gaseous HfCl4(PH3)⁻, doublet, anion of: tetrachloro(phosphine)hafnium by ωB97X-D3(BJ) → max. bond angle Cl-Hf-P 156 deg
gaseous HfCl4(PMe3)⁻, doublet, anion of: tetrachloro(trimethylphosphine)hafnium by ωB97X-D3(BJ) → max. bond angle Cl-Hf-P 158 deg
gaseous HfCl4(PMe3)⁺, doublet, cation of: tetrachloro(trimethylphosphine)hafnium by ωB97X-D3(BJ) → max. bond angle Cl-Hf-P 180 deg